Calculated properties

Q: What does DFT (r2SCAN) give for a near-interface V_O–F defect in the m-HfO$_2$(001)/a-SiO$_2$ stack (0.5 Å from interface 2, on the monoclinic HfO$_2$ side) (remark: one site in one model; includes a wider rearrangement of the stack; the same calculation in HSE06 missed its lab check)?
A: The E$_t$ − E$_V$ (+1/-1, m-HfO$_2$) is 3.12 eV and the E$_t$ − E$_V$ (-1/-2, m-HfO$_2$) is 4.51 eV.